Relaxed structures from a DFT study of these cases:
- a layer of atomic H on the Al-terminated NiAl(100) surface; 10.6 H atoms/nm²
- subsurface interstitial H under the Al-terminated NiAl(100) surface
- inward diffusion of H at the Al-terminated NiAl(100) surface
- outward diffusion of H at the Al-terminated NiAl(100) surface
- the transition state for diffusion of H into the Al-terminated NiAl(100) surface

They can include metastable forms, forms that only their symmetry keeps from distorting, and reference structures, such as a clean host or a free molecule. Many lattices were held, and may come from another functional. Learned potentials proposed many of the starting structures, and made any amorphous part.

A slab (40 Al, 7 H and 32 Ni atoms), relaxed in rev-vdW-DF2 with the first 24 atoms held:
79
Lattice="8.1419 0 0 0 8.1419 0 0 0 25" pbc="T T F"
Al 2.035 0 5.5
Al 6.106 0 5.5
Al 0 2.035 5.5
Al 4.071 2.035 5.5
Al 2.035 4.071 5.5
Al 6.106 4.071 5.5
Al 0 6.106 5.5
Al 4.071 6.106 5.5
Ni 0 0 6.939
Ni 4.071 0 6.939
Ni 2.035 2.035 6.939
Ni 6.106 2.035 6.939
Ni 0 4.071 6.939
Ni 4.071 4.071 6.939
Ni 2.035 6.106 6.939
Ni 6.106 6.106 6.939
Al 2.035 0 8.379
Al 6.106 0 8.379
Al 0 2.035 8.379
Al 4.071 2.035 8.379
Al 2.035 4.071 8.379
Al 6.106 4.071 8.379
Al 0 6.106 8.379
Al 4.071 6.106 8.379
Ni 0 0 9.839
Ni 6.106 2.035 9.839
Ni 4.071 4.072 9.839
Ni 2.036 6.107 9.839
Ni 6.101 6.112 9.84
Ni 4.077 8.136 9.84
Ni 2.041 2.03 9.851
Ni 8.136 4.077 9.851
Al 6.11 0.003 11.275
Al 0.003 2.039 11.268
Al 4.081 2.03 11.27
Al 2.032 4.068 11.268
Al 6.096 4.076 11.27
Al 4.068 6.103 11.275
Al 8.137 6.116 11.27
Al 2.04 8.132 11.27
Ni 0.001 0.007 12.727
Ni 2.059 2.012 12.7
Ni 6.114 2.036 12.727
Ni 4.064 4.07 12.727
Ni 8.119 4.094 12.701
Ni 2.035 6.099 12.727
Ni 6.09 6.122 12.737
Ni 4.087 8.126 12.737
Al 4.108 2.025 14.143
Al 0.016 2.051 14.117
Al 2.02 4.054 14.117
Al 6.07 4.082 14.143
Al 8.131 6.143 14.143
Al 2.046 8.105 14.143
Al 6.117 0.011 14.174
Al 4.06 6.095 14.174
Ni 2.095 1.976 15.46
Ni 8.082 4.13 15.461
Ni 0.018 0.031 15.616
Ni 6.138 2.053 15.615
Ni 4.04 4.053 15.616
Ni 2.018 6.076 15.615
Ni 6.082 6.131 15.627
Ni 4.096 8.117 15.626
Al 0.088 2.123 16.923
Al 1.949 3.984 16.923
Al 2.041 0.007 17.038
Al 4.064 2.031 17.038
Al 6.113 4.076 17.039
Al 8.137 6.099 17.039
Al 6.137 0.03 17.091
Al 4.042 6.076 17.091
H 1.021 3.053 18.168
H 1.905 0.179 18.625
H 3.89 2.166 18.625
H 6.287 3.941 18.626
H 0.127 5.928 18.627
H 6.17 0.066 18.69
H 4.005 6.04 18.69

A slab (40 Al, 7 H and 32 Ni atoms), relaxed in rev-vdW-DF2 with the first 24 atoms held:
79
Lattice="8.1419 0 0 0 8.1419 0 0 0 25" pbc="T T F"
Al 2.035 0 5.5
Al 6.106 0 5.5
Al 0 2.035 5.5
Al 4.071 2.035 5.5
Al 2.035 4.071 5.5
Al 6.106 4.071 5.5
Al 0 6.106 5.5
Al 4.071 6.106 5.5
Ni 0 0 6.939
Ni 4.071 0 6.939
Ni 2.035 2.035 6.939
Ni 6.106 2.035 6.939
Ni 0 4.071 6.939
Ni 4.071 4.071 6.939
Ni 2.035 6.106 6.939
Ni 6.106 6.106 6.939
Al 2.035 0 8.379
Al 6.106 0 8.379
Al 0 2.035 8.379
Al 4.071 2.035 8.379
Al 2.035 4.071 8.379
Al 6.106 4.071 8.379
Al 0 6.106 8.379
Al 4.071 6.106 8.379
Ni 2.032 2.035 9.837
Ni 6.11 2.036 9.837
Ni 0 4.074 9.843
Ni 4.071 4.074 9.837
Ni 2.032 6.106 9.843
Ni 6.11 6.106 9.843
Ni 0 8.139 9.843
Ni 4.071 8.138 9.837
Al 2.036 0 11.271
Al 6.106 0 11.271
Al 0 2.035 11.268
Al 4.07 2.035 11.265
Al 2.036 4.071 11.271
Al 6.106 4.071 11.271
Al 0 6.106 11.276
Al 4.071 6.106 11.268
Ni 2.026 2.035 12.712
Ni 6.115 2.035 12.712
Ni 0 4.075 12.731
Ni 4.071 4.08 12.712
Ni 2.031 6.106 12.731
Ni 6.111 6.106 12.731
Ni 0 8.138 12.731
Ni 4.071 8.133 12.712
Al 0 2.035 14.139
Al 4.071 2.035 14.091
Al 2.034 4.072 14.149
Al 6.108 4.072 14.149
Al 4.071 6.106 14.139
Al 2.034 8.141 14.149
Al 6.108 8.141 14.149
Al 0 6.106 14.161
Ni 2.01 2.035 15.555
Ni 6.132 2.035 15.555
Ni 0 4.074 15.598
Ni 4.071 4.096 15.555
Ni 2.032 6.106 15.598
Ni 6.11 6.106 15.599
Ni 0 8.139 15.598
Ni 4.071 8.116 15.555
Al 4.071 2.035 16.82
Al 2.051 0.016 17.049
Al 0 2.036 17.04
Al 2.051 4.055 17.049
Al 4.071 6.107 17.04
Al 6.091 0.016 17.05
Al 6.091 4.055 17.05
Al 0 6.106 17.062
H 2.162 0.126 18.641
H 5.979 0.132 18.641
H 0.004 2.039 18.633
H 2.162 3.947 18.641
H 5.979 3.943 18.641
H 4.075 6.111 18.633
H 8.141 6.108 18.657

A slab (40 Al, 7 H and 32 Ni atoms), relaxed in rev-vdW-DF2 with the first 24 atoms held:
79
Lattice="8.1419 0 0 0 8.1419 0 0 0 25" pbc="T T F"
Al 2.035 0 5.5
Al 6.106 0 5.5
Al 0 2.035 5.5
Al 4.071 2.035 5.5
Al 2.035 4.071 5.5
Al 6.106 4.071 5.5
Al 0 6.106 5.5
Al 4.071 6.106 5.5
Ni 0 0 6.939
Ni 4.071 0 6.939
Ni 2.035 2.035 6.939
Ni 6.106 2.035 6.939
Ni 0 4.071 6.939
Ni 4.071 4.071 6.939
Ni 2.035 6.106 6.939
Ni 6.106 6.106 6.939
Al 2.035 0 8.379
Al 6.106 0 8.379
Al 0 2.035 8.379
Al 4.071 2.035 8.379
Al 2.035 4.071 8.379
Al 6.106 4.071 8.379
Al 0 6.106 8.379
Al 4.071 6.106 8.379
Ni 0.006 0.003 9.839
Ni 4.072 0.01 9.839
Ni 2.036 2.038 9.831
Ni 6.099 2.035 9.832
Ni 4.065 4.068 9.835
Ni 2.041 6.106 9.85
Ni 6.107 6.105 9.818
Ni 0.002 4.062 9.854
Al 2.043 0.008 11.271
Al 6.111 0.004 11.265
Al 4.064 2.042 11.277
Al 8.136 2.026 11.273
Al 2.034 4.071 11.276
Al 6.096 4.062 11.262
Al 0.009 6.101 11.263
Al 4.075 6.112 11.262
Ni 6.109 6.101 12.646
Ni 4.093 0.01 12.725
Ni 2.032 2.047 12.734
Ni 6.084 2.03 12.731
Ni 4.068 4.084 12.738
Ni 8.116 4.052 12.715
Ni 2.061 6.119 12.721
Ni 0.002 8.125 12.708
Al 2.048 0.026 14.123
Al 8.121 1.993 14.137
Al 2.019 4.079 14.132
Al 6.076 4.102 14.143
Al 8.13 6.087 14.129
Al 6.123 8.106 14.137
Al 4.051 2.052 14.167
Al 4.149 6.12 14.157
Ni 8.074 3.995 15.5
Ni 2.122 6.151 15.463
Ni 4.064 0.024 15.62
Ni 2.002 2.04 15.635
Ni 6.058 2.08 15.587
Ni 0.051 8.098 15.601
Ni 4.053 4.094 15.663
Ni 6.168 6.056 15.817
Al 6.126 0.078 16.866
Al 1.961 4.11 16.935
Al 0.193 6.025 16.935
Al 2.036 0.001 17.04
Al 8.136 2.012 17.047
Al 4.022 2.044 17.103
Al 6.109 3.989 17.101
Al 4.011 6.127 17.073
H 6.284 6.184 17.378
H 1.056 5.047 18.197
H 1.894 7.906 18.623
H 4.065 2.017 18.706
H 0.025 2.081 18.651
H 6.244 4.076 18.69
H 3.999 6.084 18.674

A slab (40 Al, 7 H and 32 Ni atoms), relaxed in rev-vdW-DF2 with the first 24 atoms held:
79
Lattice="8.1419 0 0 0 8.1419 0 0 0 25" pbc="T T F"
Al 2.035 0 5.5
Al 6.106 0 5.5
Al 0 2.035 5.5
Al 4.071 2.035 5.5
Al 2.035 4.071 5.5
Al 6.106 4.071 5.5
Al 0 6.106 5.5
Al 4.071 6.106 5.5
Ni 0 0 6.939
Ni 4.071 0 6.939
Ni 2.035 2.035 6.939
Ni 6.106 2.035 6.939
Ni 0 4.071 6.939
Ni 4.071 4.071 6.939
Ni 2.035 6.106 6.939
Ni 6.106 6.106 6.939
Al 2.035 0 8.379
Al 6.106 0 8.379
Al 0 2.035 8.379
Al 4.071 2.035 8.379
Al 2.035 4.071 8.379
Al 6.106 4.071 8.379
Al 0 6.106 8.379
Al 4.071 6.106 8.379
Ni 0 0 9.835
Ni 2.038 2.032 9.847
Ni 6.103 2.032 9.847
Ni 4.071 4.071 9.838
Ni 2.039 6.11 9.835
Ni 6.103 6.11 9.835
Ni 4.071 8.133 9.84
Ni 0 4.079 9.853
Al -0.001 2.041 11.267
Al 4.071 2.028 11.268
Al 2.039 4.074 11.268
Al 6.102 4.074 11.268
Al -0.001 6.121 11.271
Al 4.071 6.1 11.275
Al 2.036 8.136 11.272
Al 6.106 8.135 11.272
Ni -0.001 0.013 12.729
Ni 2.043 2.017 12.705
Ni 6.098 2.017 12.706
Ni -0.001 4.104 12.696
Ni 4.07 4.07 12.726
Ni 2.042 6.114 12.733
Ni 6.098 6.114 12.734
Ni 4.07 8.117 12.737
Al 4.07 2.014 14.131
Al 0 2.057 14.124
Al 2.047 4.066 14.118
Al 6.092 4.067 14.119
Al 4.07 6.086 14.179
Al -0.001 6.17 14.154
Al 2.031 8.123 14.162
Al 6.11 8.124 14.162
Ni 8.141 4.139 15.415
Ni 2.058 2 15.503
Ni 6.083 2 15.504
Ni 4.069 4.025 15.63
Ni 2.043 6.111 15.641
Ni 6.098 6.112 15.641
Ni 4.07 8.095 15.641
Ni -0.001 0.104 15.675
Al 1.972 4.032 16.929
Al 6.166 4.034 16.929
Al 4.07 2.02 17.032
Al 8.14 2.25 17.025
Al 8.14 6.104 17.033
Al 2.021 0.03 17.075
Al 6.119 0.03 17.076
Al 4.07 6.059 17.114
H 1.165 3.182 18.201
H 6.971 3.188 18.203
H 4.07 2.179 18.629
H -0.001 5.804 18.614
H 1.961 0.135 18.674
H 6.177 0.134 18.675
H 4.069 5.99 18.716

A slab (40 Al, 7 H and 32 Ni atoms), relaxed in rev-vdW-DF2 with the first 24 atoms held:
79
Lattice="8.1419 0 0 0 8.1419 0 0 0 25" pbc="T T F"
Al 2.035 0 5.5
Al 6.106 0 5.5
Al 0 2.035 5.5
Al 4.071 2.035 5.5
Al 2.035 4.071 5.5
Al 6.106 4.071 5.5
Al 0 6.106 5.5
Al 4.071 6.106 5.5
Ni 0 0 6.939
Ni 4.071 0 6.939
Ni 2.035 2.035 6.939
Ni 6.106 2.035 6.939
Ni 0 4.071 6.939
Ni 4.071 4.071 6.939
Ni 2.035 6.106 6.939
Ni 6.106 6.106 6.939
Al 2.035 0 8.379
Al 6.106 0 8.379
Al 0 2.035 8.379
Al 4.071 2.035 8.379
Al 2.035 4.071 8.379
Al 6.106 4.071 8.379
Al 0 6.106 8.379
Al 4.071 6.106 8.379
Ni 0.006 0 9.838
Ni 2.039 2.027 9.827
Ni 6.105 2.033 9.821
Ni 4.068 4.072 9.836
Ni 2.036 6.111 9.833
Ni 6.1 6.115 9.832
Ni 4.072 8.136 9.838
Ni 0.001 4.076 9.852
Al 6.111 0.006 11.267
Al 0.01 2.037 11.27
Al 4.069 2.029 11.27
Al 2.035 4.06 11.27
Al 6.099 4.076 11.263
Al 4.064 6.104 11.273
Al 8.139 6.117 11.269
Al 2.043 8.14 11.279
Ni 0.006 0.012 12.728
Ni 2.057 2.004 12.746
Ni 6.106 2.032 12.69
Ni 4.062 4.064 12.708
Ni 8.131 4.087 12.691
Ni 2.034 6.105 12.736
Ni 6.087 6.134 12.718
Ni 4.088 8.13 12.745
Al 0 2.042 14.131
Al 2.03 4.052 14.113
Al 6.075 4.075 14.093
Al 8.125 6.146 14.13
Al 6.12 0.03 14.162
Al 4.112 2.025 14.159
Al 4.06 6.093 14.168
Al 2.048 8.11 14.166
Ni 8.113 4.127 15.431
Ni 0.003 0.016 15.649
Ni 2.096 1.973 15.561
Ni 4.016 4.058 15.609
Ni 2.009 6.077 15.632
Ni 6.082 6.171 15.605
Ni 6.129 2.031 15.67
Ni 4.113 8.107 15.654
Al 6.115 4.116 16.834
Al 0.024 2.158 16.966
Al 1.927 4.052 16.959
Al 8.1 6.085 17.036
Al 6.139 0.007 17.117
H 2.176 1.903 17.092
Al 4.148 2.051 17.092
Al 4.068 6.055 17.102
Al 2.038 8.062 17.075
H 0.939 3.154 18.198
H 0.025 5.768 18.615
H 6.167 0.01 18.718
H 1.936 0.106 18.662
H 3.958 2.19 18.677
H 4.062 5.969 18.704

A slab (40 Al, 7 H and 32 Ni atoms), relaxed in rev-vdW-DF2 with the first 24 atoms held:
79
Lattice="8.1419 0 0 0 8.1419 0 0 0 25" pbc="T T F"
Al 2.035 0 5.5
Al 6.106 0 5.5
Al 0 2.035 5.5
Al 4.071 2.035 5.5
Al 2.035 4.071 5.5
Al 6.106 4.071 5.5
Al 0 6.106 5.5
Al 4.071 6.106 5.5
Ni 0 0 6.939
Ni 4.071 0 6.939
Ni 2.035 2.035 6.939
Ni 6.106 2.035 6.939
Ni 0 4.071 6.939
Ni 4.071 4.071 6.939
Ni 2.035 6.106 6.939
Ni 6.106 6.106 6.939
Al 2.035 0 8.379
Al 6.106 0 8.379
Al 0 2.035 8.379
Al 4.071 2.035 8.379
Al 2.035 4.071 8.379
Al 6.106 4.071 8.379
Al 0 6.106 8.379
Al 4.071 6.106 8.379
Ni 2.042 2.026 9.847
Ni 6.106 2.034 9.821
Ni 0.004 4.079 9.849
Ni 4.068 4.072 9.842
Ni 2.036 6.11 9.828
Ni 6.099 6.117 9.831
Ni 0.004 8.14 9.837
Ni 4.066 8.131 9.832
Al 6.103 0.008 11.265
Al 0.008 2.041 11.261
Al 4.077 2.023 11.264
Al 2.034 4.068 11.271
Al 6.107 4.084 11.26
Al 4.06 6.105 11.278
Al 8.139 6.114 11.271
Al 2.039 8.127 11.278
Ni 8.131 0.009 12.721
Ni 2.069 2 12.717
Ni 6.113 2.042 12.663
Ni 4.072 4.057 12.708
Ni 8.13 4.083 12.705
Ni 2.032 6.103 12.744
Ni 6.082 6.15 12.715
Ni 4.085 8.13 12.752
Al 0.012 2.02 14.104
Al 2.061 4.052 14.108
Al 6.068 4.103 14.089
Al 8.12 6.174 14.138
Al 6.104 0.018 14.183
Al 4.113 2.014 14.165
Al 4.063 6.091 14.185
Al 2.037 8.11 14.168
H 7.071 3.067 15.439
Ni 0.062 4.194 15.438
Ni 2.054 1.986 15.506
Ni 4.051 4.021 15.621
Ni 6.082 6.128 15.649
Ni 8.119 0.045 15.681
Ni 2.025 6.1 15.655
Ni 4.069 8.092 15.697
Ni 6.012 1.898 15.799
Al 6.114 4.077 16.941
Al 0.09 2.125 17.038
Al 1.967 4.001 16.961
Al 4 2.034 17.129
Al 4.035 6.032 17.125
Al 8.125 6.071 17.074
Al 2.01 8.136 17.078
Al 6.112 8.085 17.196
H 1.05 3.113 18.232
H 1.884 0.166 18.67
H 3.859 2.201 18.717
H 0.032 5.783 18.657
H 4.067 5.93 18.726
H 6.147 8.086 18.794

A slab (40 Al, 7 H and 32 Ni atoms), relaxed in rev-vdW-DF2 with the first 24 atoms held:
79
Lattice="8.1419 0 0 0 8.1419 0 0 0 25" pbc="T T F"
Al 2.035 0 5.5
Al 6.106 0 5.5
Al 0 2.035 5.5
Al 4.071 2.035 5.5
Al 2.035 4.071 5.5
Al 6.106 4.071 5.5
Al 0 6.106 5.5
Al 4.071 6.106 5.5
Ni 0 0 6.939
Ni 4.071 0 6.939
Ni 2.035 2.035 6.939
Ni 6.106 2.035 6.939
Ni 0 4.071 6.939
Ni 4.071 4.071 6.939
Ni 2.035 6.106 6.939
Ni 6.106 6.106 6.939
Al 2.035 0 8.379
Al 6.106 0 8.379
Al 0 2.035 8.379
Al 4.071 2.035 8.379
Al 2.035 4.071 8.379
Al 6.106 4.071 8.379
Al 0 6.106 8.379
Al 4.071 6.106 8.379
Ni 0.004 -0.001 9.832
Ni 2.033 2.033 9.848
Ni 6.111 2.038 9.82
Ni 4.068 4.073 9.833
Ni 2.03 6.105 9.828
Ni 6.106 6.109 9.829
Ni 4.072 8.136 9.82
Ni -0.001 4.077 9.855
Al 6.12 0.003 11.26
Al 0.002 2.039 11.276
Al 4.077 2.042 11.259
Al 2.032 4.07 11.277
Al 6.1 4.078 11.274
Al 4.064 6.096 11.268
Al 8.138 6.115 11.278
Al 2.03 8.131 11.27
Ni 4.087 8.136 12.634
Ni 8.138 0.008 12.732
Ni 2.061 2 12.734
Ni 6.101 2.022 12.713
Ni 4.064 4.073 12.714
Ni 8.127 4.09 12.709
Ni 6.08 6.14 12.742
Ni 2.041 6.112 12.758
Al 8.141 2.046 14.146
Al 2.024 4.055 14.127
Al 6.077 4.078 14.119
Al 6.15 0.027 14.195
Al 4.11 2.064 14.169
Al 4.061 6.063 14.202
Al 8.123 6.143 14.161
Al 2.006 8.109 14.179
H 4.09 8.127 14.235
Ni 2.088 1.976 15.515
Ni 8.11 4.124 15.451
Ni 4.006 4.046 15.642
Ni 0.01 0.022 15.691
Ni 6.116 2.018 15.719
Ni 2.019 6.088 15.68
Ni 6.079 6.178 15.657
Ni 4.103 8.116 15.853
Al 6.116 4.103 16.861
Al 0.076 2.139 16.975
Al 1.937 3.993 16.959
Al 2.019 0.009 17.128
Al 4.054 2.068 17.138
Al 8.124 6.073 17.081
Al 6.152 0.019 17.202
Al 4.047 6.04 17.179
H 0.987 3.08 18.215
H 1.843 0.174 18.715
H 3.895 2.274 18.724
H 8.121 5.763 18.662
H 6.24 0.014 18.8
H 4.071 5.886 18.776

A slab (40 Al, 7 H and 32 Ni atoms), relaxed in rev-vdW-DF2 with the first 24 atoms held:
79
Lattice="8.1419 0 0 0 8.1419 0 0 0 25" pbc="T T F"
Al 2.035 0 5.5
Al 6.106 0 5.5
Al 0 2.035 5.5
Al 4.071 2.035 5.5
Al 2.035 4.071 5.5
Al 6.106 4.071 5.5
Al 0 6.106 5.5
Al 4.071 6.106 5.5
Ni 0 0 6.939
Ni 4.071 0 6.939
Ni 2.035 2.035 6.939
Ni 6.106 2.035 6.939
Ni 0 4.071 6.939
Ni 4.071 4.071 6.939
Ni 2.035 6.106 6.939
Ni 6.106 6.106 6.939
Al 2.035 0 8.379
Al 6.106 0 8.379
Al 0 2.035 8.379
Al 4.071 2.035 8.379
Al 2.035 4.071 8.379
Al 6.106 4.071 8.379
Al 0 6.106 8.379
Al 4.071 6.106 8.379
Ni 2.039 2.026 9.845
Ni 6.105 2.033 9.819
Ni 4.064 4.078 9.839
Ni 2.037 6.109 9.829
Ni 6.1 6.115 9.826
Ni 0.01 8.135 9.836
Ni 4.066 8.129 9.834
Ni 0.006 4.081 9.852
Al 0.015 2.035 11.258
Al 4.061 2.028 11.256
Al 2.036 4.071 11.275
Al 6.1 4.092 11.256
Al 0.001 6.116 11.276
Al 4.062 6.105 11.281
Al 2.042 8.125 11.283
Al 6.109 8.133 11.259
Ni 6.102 2.034 12.589
Ni 8.137 0.011 12.743
Ni 2.056 2.004 12.713
Ni 4.071 4.064 12.729
Ni 8.125 4.082 12.704
Ni 6.09 6.137 12.715
Ni 2.04 6.105 12.751
Ni 4.093 8.131 12.762
Al 0.038 2.039 14.139
Al 2.029 4.055 14.119
Al 6.083 4.117 14.115
Al 4.084 2.021 14.158
H 6.115 2.039 14.203
Al 4.061 6.097 14.193
Al 8.131 6.142 14.153
Al 2.046 8.102 14.173
Al 6.12 8.13 14.189
Ni 8.118 4.114 15.449
Ni 2.097 1.972 15.515
Ni 4.027 4.032 15.604
Ni 0.003 0.021 15.666
Ni 2.009 6.077 15.654
Ni 6.084 6.167 15.658
Ni 4.107 8.127 15.682
Ni 6.153 2.006 15.858
Al 1.964 3.999 16.946
Al 6.124 4.114 16.883
Al 0.118 2.134 16.997
Al 4.054 2.049 17.119
Al 4.043 6.049 17.118
Al 8.137 6.072 17.069
Al 2.043 8.136 17.076
Al 6.131 8.125 17.195
H 1.047 3.099 18.216
H 1.912 0.144 18.669
H 3.839 2.226 18.7
H 0.007 5.777 18.653
H 4.051 5.933 18.719
H 6.166 8.063 18.793

A slab (40 Al, 7 H and 32 Ni atoms), relaxed in rev-vdW-DF2 with the first 24 atoms held:
79
Lattice="8.1419 0 0 0 8.1419 0 0 0 25" pbc="T T F"
Al 2.035 0 5.5
Al 6.106 0 5.5
Al 0 2.035 5.5
Al 4.071 2.035 5.5
Al 2.035 4.071 5.5
Al 6.106 4.071 5.5
Al 0 6.106 5.5
Al 4.071 6.106 5.5
Ni 0 0 6.939
Ni 4.071 0 6.939
Ni 2.035 2.035 6.939
Ni 6.106 2.035 6.939
Ni 0 4.071 6.939
Ni 4.071 4.071 6.939
Ni 2.035 6.106 6.939
Ni 6.106 6.106 6.939
Al 2.035 0 8.379
Al 6.106 0 8.379
Al 0 2.035 8.379
Al 4.071 2.035 8.379
Al 2.035 4.071 8.379
Al 6.106 4.071 8.379
Al 0 6.106 8.379
Al 4.071 6.106 8.379
Ni 6.099 2.03 9.814
Ni 4.073 4.073 9.829
Ni 2.038 6.117 9.818
Ni 6.1 6.115 9.83
Ni 0.003 8.136 9.827
Ni 4.072 8.135 9.835
Ni 2.036 2.031 9.861
Ni 0.003 4.073 9.865
Al 8.125 2.018 11.249
Al 2.052 4.091 11.25
Al 6.11 0.004 11.281
Al 4.096 2.027 11.271
Al 6.078 4.08 11.268
Al 4.064 6.104 11.286
Al 8.136 6.14 11.271
Al 2.043 8.111 11.28
Ni 6.128 2.035 12.713
H 1.025 3.046 12.693
Ni 4.044 4.061 12.732
Ni 8.035 4.187 12.717
Ni 6.075 6.146 12.747
Ni 0.007 0.029 12.754
Ni 2.156 1.908 12.752
Ni 2.03 6.085 12.758
Ni 4.099 8.115 12.772
Al 6.052 4.08 14.14
Al 6.119 0.029 14.205
Al 4.138 2.022 14.196
Al 8.124 2.026 14.186
Al 2.043 4.068 14.165
Al 4.059 6.094 14.212
Al 8.122 6.165 14.182
Al 2.048 8.081 14.205
Ni 2.088 1.975 15.515
Ni 8.114 4.122 15.46
Ni 0.009 0.015 15.702
Ni 6.125 2.023 15.741
Ni 4.02 4.049 15.652
Ni 2.013 6.078 15.708
Ni 6.08 6.173 15.664
Ni 4.096 8.12 15.71
Al 6.123 4.104 16.883
Al 0.082 2.134 16.992
Al 1.947 3.985 16.975
Al 2.038 0.006 17.11
Al 4.057 2.049 17.117
Al 8.122 6.072 17.097
Al 6.13 0.015 17.176
Al 4.052 6.057 17.156
H 1.008 3.067 18.227
H 1.917 0.159 18.702
H 3.897 2.211 18.706
H 8.101 5.766 18.678
H 6.168 0.005 18.775
H 4.073 5.956 18.756

A slab (40 Al, 7 H and 32 Ni atoms), relaxed in rev-vdW-DF2 with the first 24 atoms held:
79
Lattice="8.1419 0 0 0 8.1419 0 0 0 25" pbc="T T F"
Al 2.035 0 5.5
Al 6.106 0 5.5
Al 0 2.035 5.5
Al 4.071 2.035 5.5
Al 2.035 4.071 5.5
Al 6.106 4.071 5.5
Al 0 6.106 5.5
Al 4.071 6.106 5.5
Ni 0 0 6.939
Ni 4.071 0 6.939
Ni 2.035 2.035 6.939
Ni 6.106 2.035 6.939
Ni 0 4.071 6.939
Ni 4.071 4.071 6.939
Ni 2.035 6.106 6.939
Ni 6.106 6.106 6.939
Al 2.035 0 8.379
Al 6.106 0 8.379
Al 0 2.035 8.379
Al 4.071 2.035 8.379
Al 2.035 4.071 8.379
Al 6.106 4.071 8.379
Al 0 6.106 8.379
Al 4.071 6.106 8.379
Ni 6.107 2.032 9.815
Ni 4.071 4.079 9.829
Ni 8.141 4.078 9.849
Ni 2.037 6.108 9.821
Ni 6.103 6.112 9.831
Ni 4.068 8.138 9.844
Ni 8.14 8.138 9.826
Ni 2.04 2.026 9.862
Al 4.089 2.046 11.251
Al 8.116 2.039 11.267
Al 2.032 4.095 11.27
Al 6.097 4.075 11.277
Al 0 6.119 11.281
Al 4.072 6.084 11.28
Al 2.025 8.119 11.261
Al 6.13 8.138 11.273
H 3.068 0.989 12.693
Ni 6.083 2.017 12.712
Ni 1.94 2.117 12.731
Ni 4.056 4.04 12.738
Ni 8.116 4.103 12.715
Ni 6.111 6.112 12.75
Ni 0.027 0.017 12.755
Ni 2.046 6.13 12.758
Ni 4.199 8.019 12.788
Al 6.073 4.066 14.133
Al 6.148 0.025 14.222
Al 4.128 2.029 14.212
Al 8.114 2.049 14.171
Al 2.022 4.083 14.152
Al 4.065 6.066 14.226
Al 8.134 6.148 14.173
Al 2.04 8.094 14.221
Ni 2.088 1.978 15.521
Ni 8.107 4.131 15.48
Ni 0.012 0.02 15.706
Ni 6.139 2.031 15.747
Ni 4.012 4.046 15.653
Ni 2.006 6.071 15.712
Ni 6.09 6.17 15.663
Ni 4.095 8.122 15.693
Al 6.116 4.107 16.886
Al 0.087 2.134 16.996
Al 1.948 3.983 16.98
Al 2.042 0.007 17.111
Al 4.06 2.046 17.116
Al 8.122 6.079 17.107
Al 6.124 0.015 17.173
Al 4.052 6.063 17.151
H 1.006 3.074 18.237
H 1.93 0.169 18.703
H 3.896 2.208 18.705
H 8.122 5.801 18.693
H 4.087 5.963 18.752
H 6.155 8.138 18.772

A slab (40 Al, 7 H and 32 Ni atoms), relaxed in rev-vdW-DF2 with the first 24 atoms held:
79
Lattice="8.1419 0 0 0 8.1419 0 0 0 25" pbc="T T F"
Al 2.035 0 5.5
Al 6.106 0 5.5
Al 0 2.035 5.5
Al 4.071 2.035 5.5
Al 2.035 4.071 5.5
Al 6.106 4.071 5.5
Al 0 6.106 5.5
Al 4.071 6.106 5.5
Ni 0 0 6.939
Ni 4.071 0 6.939
Ni 2.035 2.035 6.939
Ni 6.106 2.035 6.939
Ni 0 4.071 6.939
Ni 4.071 4.071 6.939
Ni 2.035 6.106 6.939
Ni 6.106 6.106 6.939
Al 2.035 0 8.379
Al 6.106 0 8.379
Al 0 2.035 8.379
Al 4.071 2.035 8.379
Al 2.035 4.071 8.379
Al 6.106 4.071 8.379
Al 0 6.106 8.379
Al 4.071 6.106 8.379
Ni 6.107 2.031 9.822
Ni 4.066 4.074 9.839
Ni 8.141 4.075 9.847
Ni 2.035 6.112 9.823
Ni 6.098 6.114 9.828
Ni 0.006 8.14 9.829
Ni 4.073 8.137 9.836
Ni 2.041 2.028 9.85
Al 6.116 0.002 11.27
Al 0.006 2.033 11.267
Al 4.081 2.032 11.271
Al 2.032 4.073 11.269
Al 6.094 4.074 11.266
Al 4.059 6.106 11.276
Al 8.136 6.116 11.268
Al 2.045 8.133 11.276
Ni 0.012 0.001 12.735
Ni 2.06 2.011 12.715
Ni 6.118 2.02 12.697
Ni 4.055 4.076 12.72
Ni 8.121 4.086 12.687
Ni 2.026 6.114 12.743
Ni 6.081 6.128 12.71
Ni 4.099 8.13 12.747
Al 0.011 2.04 14.128
Al 4.124 2.029 14.147
Al 2.009 4.062 14.107
Al 6.074 4.073 14.099
Al 8.107 6.129 14.134
Al 6.13 0.007 14.177
Al 4.061 6.107 14.184
Al 2.062 8.118 14.152
Ni 2.1 1.983 15.491
Ni 8.102 4.122 15.464
Ni 3.989 4.07 15.585
Ni 0.017 0.03 15.685
Ni 6.164 1.996 15.673
Ni 2.005 6.069 15.679
Ni 6.083 6.157 15.658
Ni 4.109 8.13 15.674
H 1.018 7.131 16.485
Al 6.065 4.053 16.831
Al 1.959 3.978 16.944
Al 0.088 2.144 16.961
Al 4.124 2.104 17.035
Al 6.123 0.016 17.141
Al 4.055 6.061 17.116
Al 2.213 0.178 17.175
Al 7.988 5.922 17.155
H 1.026 3.07 18.208
H 3.836 2.13 18.621
H 6.166 0.019 18.741
H 1.851 0.093 18.725
H 0.109 5.882 18.73
H 4.05 5.952 18.717
